First-principles data

Q: What does DFT (LDA) give for B-doped wurtzite AlN with B on 4.17% of cation sites (film orientation (0001), 0% biaxial strain, Al<sub>46</sub>B<sub>2</sub>N<sub>48</sub> simulation cell, one quasi-random structure) (remark: the same calculation in HSE06 missed its lab check)?
A: The theoretical band gap (counting any defect levels) is 4.44 eV.

Q: What does HSE06 on r2SCAN+rVV10 geometries give for polar orthorhombic (Pca21) ZrO2 with Mg on 3.12% of the cation sites and compensating vacancies on 1.56% of the O sites ((001) film at 0% biaxial strain, one quasi-random Zr31MgO63 cell) (remark: not checked against measurements)?
A: The theoretical band gap (counting any defect levels) is 5.14 eV.